Computed values

Hf3Si (space group P4_2/n, tetragonal), (201) face by r2SCAN → vacuum work function 3.6 eV
Nb3V (space group Cmcm, orthorhombic), (221) face by r2SCAN → E_surf 2.2 J m-2
MgZr3Zn4 (space group I4/mmm), (001) surface by r2SCAN (remark: on the MgZr side of (001), next to Mg and Zr) → r2SCAN dissociative adsorption energy of H2O (adjacent fragments) -2.21 eV
cation-ordered orthorhombic ZnTiN2, temperature: 300, carriers: electrons, doping: 19 by r2SCAN → best-to-worst-axis S²σ ratio at 300 K from AMSET, at the electron concentration that maximizes the best-axis S²σ 1.7, maximum figure of merit zT under electron doping at 300 K using an assumed lattice thermal conductivity 0.32, deformation potential constant E1 for electrons 0.3 eV, optical dielectric constant (AMSET input) 7.2, static permittivity entered in the AMSET transport calculation 14.7
O3-NaScO2 (space group R-3m) by r²SCAN+rVV10 → K0 118 GPa
Rh3CuAl2 (space group P4/mmm, tetragonal), (110) face by r2SCAN (remark: on (110), O next to Al and Rh, H to Rh) → r2SCAN dissociative adsorption energy of H2O (adjacent fragments) -1.10 eV
Y2O2Se (space group P-3m1, trigonal), (01-11) face by band alignment in G0W0 (on r²SCAN's bands) → IP (G0W0) 6.18 eV, G0W0 electron affinity of the most stable surface 2.25 eV
Hf3B4 (space group Immm, orthorhombic) by PBEsol → total magnetic moment per atom 0.0 μB per atom
CrB-type HfAl, (010) face by r2SCAN → vacuum work function 4.7 eV
MgAu5Ga (space group P4/mmm, tetragonal) by r2SCAN → K0 121 GPa
ScHf4N5 (space group R-3m) by PBEsol → volume 11 A^3/atom
OsGa15Bi8P8 (space group C2, monoclinic) by r²SCAN+rVV10 → K0 64 GPa
Li4GaGe (space group P6/mmm, hexagonal) by r2SCAN → total magnetic moment per atom 0.0 μB per atom
La4O4Se3 (space group Amm2, orthorhombic) by optB86b-vdW → mass per unit volume 6.21 g/cm3, energy above the lowest-energy combination of other phases -38 meV atom⁻¹ [experiment: density 6.1 g/cm³ (single crystal, X-ray diffraction)]
Ag24TeS7F8 (space group R3, rhombohedral), (10-11) face by r2SCAN (remark: perhaps lowered by a distortion) → E_surf 0.3 J m-2
K2SrNb5SbCl18 (space group P1, triclinic) by HSE06 → E_form -1.6 eV/atom